Calculated properties

Fe2RuPdP4 (space group P63/mmc) was studied in r²SCAN+rVV10, where its mass per unit volume equals 6.98 g cm⁻³, its E_compound − E_competing phases equals 393 meV/atom, its E_coh equals 4.56 eV/atom and its electronic density of states at the Fermi level N(E_F) equals 0.44 per eV per atom.
V4O9(OH) (space group Aem2) was studied in r²SCAN+U, where its compression modulus equals 56 GPa.
Within DFT-r2SCAN, ordered Hf0.5Zr1.5WRe3 (space group P3m1, trigonal) is found to have a compression modulus of 256 GPa.
RbNiO2 (space group I-42d, tetragonal) was studied in DFT-r2SCAN, where its maximum on-site magnetic moment equals 1.64 Bohr magnetons, its magnetization equals 0.00 T and its energy change from FM to the most stable non-FM ordering equals -237 meV per magnetic atom.
Within DFT-r2SCAN, ordered Mg0.25Zn0.75Se (space group P-43m, cubic) is found to have a mass per unit volume of 4.71 g cm⁻³, an E_compound − E_competing phases of 14 meV/atom and an E_coh of 3.02 eV/atom.
Within r²SCAN+rVV10, Ba3Mo2O7 (space group I4/mmm) is found to have a maximum on-site magnetic moment of 0.83 Bohr magnetons, a magnetization of 0.00 T and an energy change from FM to the most stable non-FM ordering of -162 meV per magnetic atom.
ZrGaSi2 (space group Pmma) was studied in DFT-r2SCAN, where its E_compound − E_competing phases equals 36 meV/atom, its E_coh equals 4.93 eV/atom and its electronic density of states at the Fermi level N(E_F) equals 0.23 per eV per atom.
Within DFT-r2SCAN, a (100)-oriented surface of Nb6WBi (space group Pm-3, cubic) is found to have a surface energy per unit area of 2.04 J m⁻².
VMn7C (space group P4/mmm, tetragonal) was studied in DFT-r2SCAN, where its mass per unit volume equals 6.27 g cm⁻³, its E_compound − E_competing phases equals 56 meV/atom, its E_coh equals 3.96 eV/atom and its electronic density of states at the Fermi level N(E_F) equals 0.60 per eV per atom.
Within DFT-r2SCAN, Mn3Pd5 (space group Cmmm, orthorhombic) is found to have a compression modulus of 150 GPa.
LiBa6Ru2Nb8O30 (space group Amm2, orthorhombic) was studied in DFT-r2SCAN, where its mass per unit volume equals 5.89 g cm⁻³, its E_compound − E_competing phases equals 35 meV/atom, its E_coh equals 6.33 eV/atom and its electronic density of states at the Fermi level N(E_F) equals 0.06 per eV per atom.
Within r²SCAN+U+rVV10, ZnFeOCl3 (space group Pmmn, orthorhombic) is found to have a rigidity modulus of 19 GPa and a Young modulus of 48 GPa.
Within DFT-r2SCAN, LiGdHfO4 (space group C2/m, monoclinic) is found to have a formation energy per atom of -3.44 eV/atom.
beta-PtO2 was studied in DFT-r2SCAN, where its net spin moment equals 0.00 μB/atom.
Ti13Ga3B20 (space group P-6m2, hexagonal) was studied in DFT-r2SCAN, where its rigidity modulus equals 193.1 GPa and its Young modulus equals 444 GPa.
SrAgNbO4 (space group Pc, monoclinic) was studied in DFT-r2SCAN, where its net spin moment equals 0.00 μB/atom.